- SnGe5Te6 (space group Pm), Sb substituting for Ge (site 3 of 3), 1 in 10: HSE06 (remark: doubtful: it includes the strain energy of another functional's geometry) energy of substitution 0.68 eV
- Tl2ZnSnSe4 (space group I-42m), Cd_{Zn}, 1 of 4 replaced: OFR2 (remark: doubtful: it includes the strain energy of another functional's geometry) energy of substitution 0.09 eV